In-Ga-O in the amorphous phase (In:Ga at. ratio 1:2), O atom (bonded to 2 In and 1 Ga; to 2 In and 2 Ga without the defect; 3.52 Å from the defect) at an O vacancy holding one H (charge -1; as H on metal; the missing O was bonded to 4 In; nearest metals In at 2.0 Å, In at 2.1 Å, In at 2.2 Å, In at 2.8 Å and Ga at 3.3 Å) by HSE06 on r2SCAN geometries (remark: such values missed their lab check; a learned potential made the glass; metals trap two of the electrons, and in HSE06 such forms are almost never as stable as charge +1) → NQCC C_Q for ¹⁷O 5.27 MHz
gas-phase abstraction reaction of H atoms with AlH(CH₃)₂ to give Al(CH₃)₂ and H₂ by r2SCAN-D4//ωB97X-D3(BJ) (remark: the same calculation in ωB97M-V missed its lab check on activation energies) → enthalpy barrier at 298 K with respect to the free reactants on the doublet potential energy surface -65.2 kJ/mol
monoclinic ZrO₂, titanium atom occupying a zirconium lattice site, charge -2, spin 1, about C1 symmetry, nucleus: O with 2 Zr at 1.98 to 2.08 Å and 1 Ti at 2.15 Å, 2.15 Å from the atom with the most spin by r2SCAN on HSE06 geometries (remark: in a test radical the isotropic part was over 25% off the all-electron value) → ¹⁷O A_iso 0.54 MHz, anisotropic part b of the ¹⁷O hyperfine interaction (A∥ = a_iso + 2b) -0.47 MHz
the reaction TaCl2* + H* → TaCl* + HCl* on Si-terminated TaSi2(10-12) by RPBE//rev-vdW-DF2 (remark: this method puts whole depositions too far uphill) → reaction energy E_rxn, non-interacting separate adsorbates 0.98 eV
antipolar orthorhombic (Pbca) ZrO2 with Y on 12.5% of the cation sites and Ta on 12.5% of the cation sites, stress-free, one quasi-random Zr24Y4Ta4O64 cell by r2SCAN+rVV10 → mean Y charge state from Bader partitioning, positive for electron loss 2.25 e, mean Zr charge state from Bader partitioning, positive for electron loss 2.69 e, mean Ta charge state from Bader partitioning, positive for electron loss 3.03 e, mean O charge state from Bader partitioning, positive for electron loss -1.34 e
clean W(110) surface, reaction Hf(NMe2)4 → C8H23HfN4* + H* (by C-H scission; Hf(NMe2)4 = tetrakis(dimethylamido)hafnium) at a full inhibitor layer of acetic acid (bound by AcOH → C2H3O2* + ½ H2; 7.4 per nm²), less one molecule per cell,, cell footprint 1.48 nm² by r2SCAN+rVV10 → partial charge of the reacting W atom at the transition state from Bader analysis 0.22 e, partial charge of the reacting C atom at the transition state from Bader analysis 0.54 e, partial charge of the reacting H atom at the transition state from Bader analysis -0.30 e
hydroxylated monoclinic HfO2(001), with 7.6 bridging OH per nm², reaction O-H* + Si2Cl6 → O-Si(SiCl3)Cl2* + HCl (first ligand exchange; SiCl3 = trichlorosilyl), 1.06 nm² cell by RPBE//r2SCAN+rVV10 (remark: not checked against measurements) → binding energy before reaction (negative if bound) 0.25 eV, reaction energy at the most stable site found, from separated reactants to separated products 0.14 eV
the aqueous cleavage of the Si-C bond of Si(OH)F2-CH3 (a cluster model of a low-k organosilicate) by HF2⁻, 3 further explicit waters, etchant at 1 mol/L, associative path by LC-ωPBE-D3(BJ)/SMD//B3LYP-D4 (remark: this method missed its lab check) → free energy of the pre-reaction complex with respect to the isolated reactants at 25 °C 23.5 kJ/mol, ΔG_TS1 relative to the sum of the isolated reactants (Si–F bond making, T = 25 °C) 39.9 kJ/mol, ΔG for forming the first intermediate, an adduct, from the separate reactants at 25 °C 22.4 kJ/mol, ΔG‡ of TS2 (Si–F bond making with H transfer, 25 °C) measured from the separated reactants 82.2 kJ/mol, Gibbs free energy of the second intermediate (adduct) relative to the separated reactants at 25 °C 77.5 kJ/mol, G_rel of the 3rd TS (3 H transfers, T = 25 °C, separated reactants as reference) 81.2 kJ/mol
Si–O bond scission by H₃PO₄(aq) at SiF₂-O in the SiF₂O(SiH₂O)₂ ring model of strained SiO₂, 1 M etchant, 3 more waters treated explicitly, associative channel by r2SCAN-D4/SMD//B3LYP-D4 (remark: this method missed its lab check) → Gibbs free energy barrier at 25 °C (largest rise from the reactants or any preceding minimum) 42.3 kJ/mol, log10 of the Eyring rate constant per bond (s⁻¹) at 25 °C and 1 M etchant 5.4
chlorine transfer from adsorbed SiCl₃N(C(CH₃)(NCH₃))(CH₃) to the Ni/Si-terminated NiSi(111) surface leaving adsorbed SiCl₂N(C(CH₃)(NCH₃))(CH₃) by r2SCAN+rVV10//rev-vdW-DF2 (remark: the same calculation in rev-vdW-DF2 missed its lab check) → transition-state energy relative to the gas-phase reactant -0.59 eV
gas-phase dissociative ionization e⁻ + Ir(Me-amd)(CO)2 → Ir(CO)2⁺ + Me-amd + 2 e⁻, Me-amd: N,N'-dimethylacetamidinato by B2GP-PLYP-D3(BJ)//ωB97X-D3(BJ) (remark: not checked against measurements; a ground state's spin is unsure) → thermochemical threshold at 0 K 13.20 eV
Si-Sn bond breaking by F⁻(aq) in SiGeSn modeled as a SiH₃-SnH₃ cluster, 1 M etchant, 3 more waters treated explicitly, associative channel by PBE0-D3(BJ)/SMD//B3LYP-D4 (remark: this method missed its lab check) → ΔGPC relative to isolated reactants (T = 25 °C) 3.7 kJ/mol
Cu (Fm-3m), adsorbed atomic Se on the (111) surface, unreconstructed, with the B step (close-packed, with a triangular microfacet), on the vicinal (332) surface with terraces 11.7 Å wide, one Se per 7.6 Å of step, with Se at the step, in an fcc hollow, bonded to 2 Cu of the step's edge and 1 Cu of the terrace by PBEsol (remark: not checked against measurements; on a coarse k-mesh; may be a saddle) → energy relative to the most stable step site 0.27 eV
free pair of neutral manganese and antimony atoms, lowest-lying state found, measured from the free-atom dissociation limit by scalar-relativistic PBE0 (remark: not checked against measurements) → E_int at R = 1.3 Å 46.72 eV, E_int at R = 1.4 Å 30.46 eV, E_int at R = 1.5 Å 19.94 eV, E_int at R = 1.6 Å 13.03 eV, E_int at R = 1.8 Å 4.870 eV, E_int at R = 2 Å 1.097 eV
adsorbate-free Si(100) with buckled Si-Si dimers in a p(2×2) arrangement, Zr atom (bonded to 3 N and 5 C, and to Si of the surface) of intact adsorbed ZrCp(NMe2)3, coverage = 0.85/nm2 by PBEsol ΔSCF on r2SCAN+rVV10 geometries (remark: not checked against measurements; partly dissociated, with a bond stretched by over 18%; less sure, as electrons probably drifted into a level that the hole pulls down; less sure for a transition metal in a compound) → core-level Zr 3d5/2 binding-energy shift (relative to Zr bonded to 3 N and 5 C in gaseous ZrCp(NMe2)3) 0.76 eV
Ti (P6₃/mmc, no. 194), substitutional In solute on the Ti site at the (0001) deformation fault (I2) by r2SCAN (remark: not checked against measurements) → ΔE_seg (site adjacent to the fault plane, nearest position, negative = segregation favored) -0.401 eV